Crystal, Case, Theory, Lowest zone-center optical phonon frequency (negative if imaginary) [1/cm]
4H-Ge, (0001) plane strained biaxially by -3%, PET-OMAD-S (machine-learned potential), 44.13